- BaSr3Pd (space group Pm-3m): r2SCAN formation energy -0.27 eV per atom
- Cu2 S4 Sb1 (space group P3̄m1): PBEsol magnetic moment 0.00 μB per atom